a-HfO2 with an OH site density of 6.7 sites/nm², reaction O-H* + Ru(EtCp)2 → O-Ru(EtCp)* + EtCpH (Ru(EtCp)2 = bis(ethylcyclopentadienyl)ruthenium), 1.19 nm² cell, gas at 10 Pa by transition-state theory on optB88-vdW//r²SCAN+rVV10 (remark: r2SCAN+rVV10 missed its lab check on sticking probabilities; crowded by its periodic images; one patch of a glass that a learned potential made) => Arrhenius activation energy of the reaction from the adsorbed state (250 °C) 1.89 eV, log10 of the rate constant of the reaction from the adsorbed state in s⁻¹ (250 °C) -6.4
bare TiN(100), reaction [CH3O]* + Ru(tmm)(CO)3 → [CH3O]Ru(tmm)(CO)2* + CO (Ru(tmm)(CO)3 = tricarbonyl(trimethylenemethane)ruthenium) at a full inhibitor layer of trimethoxy(propyl)silane (bound by Si(nPr)(OMe)3 → SiC5H13O2* + CH3O*; 1.7 per nm²), less one molecule per cell,, 1.78 nm² cell, gas at 10 Pa by transition-state theory on r²SCAN+rVV10 (remark: not checked against measurements; a spectator ligand has slipped on or left its metal; from a constrained structure, not a true saddle; with estimated vibrations) => Arrhenius activation energy of the reaction from the adsorbed state (250 °C) 2.09 eV, log10 of the prefactor of the reaction from the adsorbed state in s⁻¹ (250 °C) 13.1, log10 of the rate constant of the reaction from the adsorbed state in s⁻¹ (250 °C) -7.1, log10 of the reverse rate constant in s⁻¹ (250 °C) 9.5, log10 of the reaction probability per collision (250 °C) -10.1
non-crystalline Si3N4 with 4.3 surface NH2 and 4.3 surface NH per square nanometer, reaction triazole → C2H2N3* + H* (by N-H scission, opening one of the surface's Si-N bonds; triazole = 1,2,4-triazole), 1.16 nm² cell, gas at 10 Pa by transition-state theory on optB88-vdW//r²SCAN+rVV10 (remark: r2SCAN+rVV10 missed its lab check on sticking probabilities; a lower path may exist; an unconfirmed saddle; its edge-sharing tetrahedra may be unusually reactive; one patch of a glass that a learned potential made; the slab has a lower form; with estimated vibrations) => Arrhenius activation energy of the reaction from the adsorbed state (250 °C) 0.89 eV, log10 of the rate constant of the reaction from the adsorbed state in s⁻¹ (250 °C) 3.8, log10 of the reverse rate constant in s⁻¹ (250 °C) 5.6, log10 of the forward rate per site in s⁻¹, ignoring the reverse reaction (250 °C) 1.0
clean (0001) facet of Ru, reaction Ru(EtCp)2 → C14H17Ru* + H* (by C-H scission; Ru(EtCp)2 = bis(ethylcyclopentadienyl)ruthenium) at a full inhibitor layer of butanal (bound by butanal → C4H7O* + ½ H2; 3.8 per nm²), 1.57 nm² cell, gas at 10 Pa by transition-state theory on optB88-vdW//r²SCAN+rVV10 (remark: not checked against measurements; the inhibitors move aside, over an unknown barrier; with estimated vibrations) => Arrhenius activation energy of the reaction from the adsorbed state (250 °C) 1.33 eV, log10 of the rate constant of the reaction from the adsorbed state in s⁻¹ (250 °C) 0.0, log10 of the reverse rate constant in s⁻¹ (250 °C) 8.1, log10 of the reaction probability per collision (250 °C) -10.0
Si(100)-(2×1), with one H on each dimer atom, carrying the product of Si-H* + RuCpEt(CO)2 → Si-RuEt(CO)2* + CpH, reaction RuEt(CO)2* + H2 → RuH(CO)2* + C2H6 (with further changes of bonds), 1.18 nm² cell, gas at 10 Pa by transition-state theory on optB88-vdW//r²SCAN+rVV10 (remark: not checked against measurements; a lower path may exist; includes a rearrangement of the surface) => Arrhenius activation energy of the reaction from the adsorbed state (250 °C) 0.82 eV, log10 of the rate constant of the reaction from the adsorbed state in s⁻¹ (250 °C) 5.0
Si0.5Ge0.5(100)(2×1) at 1 ML Cl coverage (one Cl on each dimer atom), reaction Cl* + Si2H6 → H* + SiH2(SiH3)Cl, 1.22 nm² cell, gas at 10 Pa by transition-state theory on optB88-vdW//r²SCAN+rVV10 (remark: r2SCAN+rVV10 missed its lab check on sticking probabilities; a lower path may exist; a lower, reacted state exists; one random arrangement of the alloy) => Arrhenius activation energy of the reaction from the adsorbed state (250 °C) 1.33 eV, log10 of the rate constant of the reaction from the adsorbed state in s⁻¹ (250 °C) -1.7, log10 of the reverse rate constant in s⁻¹ (250 °C) 0.2, log10 of the reaction probability per collision (250 °C) -14.4
a-Al2O3 with an OH site density of 7.2 sites/nm², reaction O-H* + SiH3(nBu) → O-SiH2(nBu)* + H2 (SiH3(nBu) = butylsilane), 1.11 nm² cell, gas at 10 Pa by transition-state theory on HSE06-D3(BJ)//r²SCAN+rVV10 (remark: r2SCAN+rVV10 missed its lab check on sticking probabilities; a higher saddle may lie on the way; includes a surface proton's move; one patch of a glass that a learned potential made; the slab has a lower form) => Arrhenius activation energy of the reaction from the adsorbed state (250 °C) 0.78 eV, log10 of the rate constant of the reaction from the adsorbed state in s⁻¹ (250 °C) 3.5
clean (110) facet of W, reaction CH3O3S* + H2O → MeSO3H + OH* at a full inhibitor layer of methanesulfonic acid (bound by MeSO3H → CH3SO3* + ½ H2; 6.1 per nm²), 1.48 nm² cell, gas at 10 Pa by transition-state theory on optB88-vdW//r²SCAN+rVV10 (remark: r2SCAN+rVV10 missed its lab check on layers' densities and losses; a higher saddle may lie on the way; a lower path may exist; includes a rearrangement of the surface; the top comes before the co-reactant splits) => Arrhenius activation energy of the reaction from the adsorbed state (250 °C) 2.02 eV, log10 of the rate constant of the reaction from the adsorbed state in s⁻¹ (250 °C) -6.3
methylated amorphous SiO2 (a model of SiOCH), with 2.8 Si-CH3 and 1.4 OH per nm², reaction O-H* + HfCp2Cl2 → O-Hf(C5H5)2Cl* + HCl (HfCp2Cl2 = dichlorobis(cyclopentadienyl)hafnium), 1.45 nm² cell, gas at 10 Pa by transition-state theory on r²SCAN+rVV10 (remark: this method missed its lab check on sticking probabilities; one patch of a glass that a learned potential made; the slab may have a lower form) => Arrhenius activation energy of the reaction from the adsorbed state (250 °C) 0.56 eV, log10 of the prefactor of the reaction from the adsorbed state in s⁻¹ (250 °C) 11.7, log10 of the rate constant of the reaction from the adsorbed state in s⁻¹ (250 °C) 6.3, log10 of the reverse rate constant in s⁻¹ (250 °C) 8.2, log10 of the reaction probability per collision (250 °C) -4.4
hydroxylated ZrO2(-111) in the monoclinic phase, with 4.5 bridging OH/nm², reaction [C6H6N]* + Ru(tmm)(CO)3 → [C6H6N]Ru(tmm)(CO)2* + CO (Ru(tmm)(CO)3 = tricarbonyl(trimethylenemethane)ruthenium) at a full inhibitor layer of aniline (bound by aniline + OH* → C6H6N* + H2O; 2.3 per nm²), 1.33 nm² cell, gas at 10 Pa by transition-state theory on HSE06-D3(BJ)//r²SCAN+rVV10 (remark: not checked against measurements; an unconfirmed saddle; with estimated vibrations) => Arrhenius activation energy of the reaction from the adsorbed state (250 °C) 2.01 eV, log10 of the rate constant of the reaction from the adsorbed state in s⁻¹ (250 °C) -6.3, log10 of the reverse rate constant in s⁻¹ (250 °C) 8.4, log10 of the reaction probability per collision (250 °C) -15.3
bare Cu(111), reaction SiMe3Cl → C3H8ClSi* + H* (by C-H scission; SiMe3Cl = chlorotrimethylsilane), 0.88 nm² cell, gas at 10 Pa by transition-state theory on optB88-vdW//r²SCAN+rVV10 (remark: r2SCAN+rVV10 missed its lab check on sticking probabilities) => Arrhenius activation energy of the reaction from the adsorbed state (250 °C) 1.40 eV, log10 of the rate constant of the reaction from the adsorbed state in s⁻¹ (250 °C) -1.4, log10 of the reverse rate constant in s⁻¹ (250 °C) 5.8, log10 of the reaction probability per collision (250 °C) -12.7
a-Ta2O5 with an OH site density of 4.7 sites/nm², reaction O-H* + MoCl5 → O-MoCl4* + HCl, 1.27 nm² cell, gas at 10 Pa by transition-state theory on r²SCAN+rVV10 (remark: this method missed its lab check on sticking probabilities; a higher saddle may lie on the way; includes a surface proton's move; one patch of a glass that a learned potential made; other bonds change too; the slab has a lower form; with estimated vibrations) => Arrhenius activation energy of the reaction from the adsorbed state (250 °C) 0.42 eV, log10 of the prefactor of the reaction from the adsorbed state in s⁻¹ (250 °C) 14.0, log10 of the rate constant of the reaction from the adsorbed state in s⁻¹ (250 °C) 10.0
bare Mo(110), reaction MoO2Br2 → MoO2Br* + Br* at a full inhibitor layer of acetic acid (bound by AcOH → C2H3O* + O* + ½ H2; 3.9 per nm²), less one molecule per cell,, 1.54 nm² cell, gas at 10 Pa by transition-state theory on r²SCAN+rVV10 (remark: not checked against measurements; an unconfirmed saddle; with estimated vibrations) => Arrhenius activation energy of the reaction from the adsorbed state (400 °C) 0.65 eV, log10 of the prefactor of the reaction from the adsorbed state in s⁻¹ (400 °C) 13.2, log10 of the rate constant of the reaction from the adsorbed state in s⁻¹ (400 °C) 8.4, log10 of the reverse rate constant in s⁻¹ (400 °C) 7.2, log10 of the forward rate per site in s⁻¹, ignoring the reverse reaction (400 °C) 4.1
pristine (110) surface of NiAl, reaction Hf(NMe2)4 → C8H23HfN4* + H* (by C-H scission; Hf(NMe2)4 = tetrakis(dimethylamido)hafnium) at a full inhibitor layer of aniline (bound by aniline → C6H6N* + ½ H2; 4.3 per nm²), less one molecule per cell,, 0.92 nm² cell, gas at 10 Pa by transition-state theory on optB88-vdW//r²SCAN+rVV10 (remark: not checked against measurements; crowded by its periodic images; with estimated vibrations) => Arrhenius activation energy of the reaction from the adsorbed state (250 °C) 1.39 eV, log10 of the rate constant of the reaction from the adsorbed state in s⁻¹ (250 °C) -4.8
AlN(0001) with 3/4 ML NH2 and 1/4 ML NH3 on the top-layer Al atoms, reaction Ru(PhEt)(Et-chd) → Ru(PhEt)* + Et-chd (Ru(PhEt)(Et-chd) = (1-ethyl-1,4-cyclohexadiene)(ethylbenzene)ruthenium), 1.00 nm² cell, gas at 10 Pa by transition-state theory on r²SCAN+rVV10 (remark: this method missed its lab check on sticking probabilities; a lower path may exist; an upper limit; crowded by its periodic images; from a constrained structure, not a true saddle; the polar slab has an unscreened field; with estimated vibrations) => Arrhenius activation energy of the reaction from the adsorbed state (250 °C) 2.13 eV, log10 of the prefactor of the reaction from the adsorbed state in s⁻¹ (250 °C) 10.5, log10 of the rate constant of the reaction from the adsorbed state in s⁻¹ (250 °C) -10.1
(0001) facet of hexagonal La2O3 bearing 10.0 hydroxyl (OH) groups per square nanometer, reaction O-H* + HfCl4 → O-HfCl3* + HCl, 1.20 nm² cell, gas at 10 Pa by transition-state theory on HSE06-D3(BJ)//r²SCAN+rVV10 (remark: r2SCAN+rVV10 missed its lab check on sticking probabilities; a higher saddle may lie on the way; includes a rearrangement of the surface; other bonds change too; the saddle may be that of another motion; the slab has a lower form; the surface has many forms, and lower ones may exist; with estimated vibrations) => Arrhenius activation energy of the reaction from the adsorbed state (250 °C) 1.43 eV, log10 of the rate constant of the reaction from the adsorbed state in s⁻¹ (250 °C) -0.9
amorphous WO3 with 4.1 OH per nm² (a model of tungsten's native oxide), reaction O-H* + Ru(tmm)(CO)3 → O-Ru(CO)3(tmm·H)* (Ru(tmm)(CO)3 = tricarbonyl(trimethylenemethane)ruthenium) at a full inhibitor layer of (dimethylamino)trimethylsilane (bound by SiMe3(NMe2) + H* → SiC3H9* + C2H7N; 2.7 per nm²), 1.46 nm² cell, gas at 10 Pa by transition-state theory on HSE06-D3(BJ)//r²SCAN+rVV10 (remark: not checked against measurements; a higher saddle may lie on the way; one patch of a glass that a learned potential made; with estimated vibrations) => Arrhenius activation energy of the reaction from the adsorbed state (250 °C) 3.11 eV, log10 of the rate constant of the reaction from the adsorbed state in s⁻¹ (250 °C) -16.9, log10 of the reverse rate constant in s⁻¹ (250 °C) 12.2, log10 of the forward rate per site in s⁻¹, ignoring the reverse reaction (250 °C) -26.5
clean (0001) facet of Co, reaction [C2H5O]* + MoO2Cl2 → Cl* + [C2H5O]MoO2Cl at a full inhibitor layer of ethanol (bound by EtOH → C2H5O* + ½ H2; 5.4 per nm²), 1.47 nm² cell, gas at 10 Pa by transition-state theory on r²SCAN+rVV10 (remark: not checked against measurements; from a constrained structure, not a true saddle; the adsorbed precursor is ionized, so this holds only at about one per cell; the top may be a constrained point on the way into the layer; with estimated vibrations) => Arrhenius activation energy of the reaction from the adsorbed state (400 °C) 0.44 eV, log10 of the prefactor of the reaction from the adsorbed state in s⁻¹ (400 °C) 12.8, log10 of the rate constant of the reaction from the adsorbed state in s⁻¹ (400 °C) 9.5
(0001) facet of wurtzite-type ZnO bearing 5.6 bridging hydroxyl (OH) groups per square nanometer, reaction O-H* + Hf(NMe2)4 → O-Hf(NMe2)3* + HNMe2 (Hf(NMe2)4 = tetrakis(dimethylamido)hafnium), 1.08 nm² cell, gas at 10 Pa by transition-state theory on r²SCAN+rVV10 (remark: this method missed its lab check on sticking probabilities; crowded by its periodic images; includes a rearrangement of the surface; the polar slab has an unscreened field) => Arrhenius activation energy of the reaction from the adsorbed state (250 °C) 0.47 eV, log10 of the prefactor of the reaction from the adsorbed state in s⁻¹ (250 °C) 12.4, log10 of the rate constant of the reaction from the adsorbed state in s⁻¹ (250 °C) 7.8
Cu2O(100) with a bridging OH density of 5.6 nm⁻², as a model of the native oxide on Cu, reaction OH* + EtOH → OEt* + H2O (EtOH = ethanol), 1.43 nm² cell, gas at 10 Pa by transition-state theory on optB88-vdW//r²SCAN+rVV10 (remark: r2SCAN+rVV10 missed its lab check on sticking probabilities; a lower path may exist) => Arrhenius activation energy of the reaction from the adsorbed state (250 °C) 0.71 eV, log10 of the rate constant of the reaction from the adsorbed state in s⁻¹ (250 °C) 5.3, log10 of the reverse rate constant in s⁻¹ (250 °C) 6.5, log10 of the reaction probability per collision (250 °C) -5.0